DFT results

[r²SCAN] tetragonal CuPSiZr in P4/nmm, tetragonal: magnetic moment per atom = 0.0 μB/atom
[r²SCAN] monoclinic Ba7Mo4O19 in C2/m, monoclinic: magnetic moment per atom = 0.0 μB/atom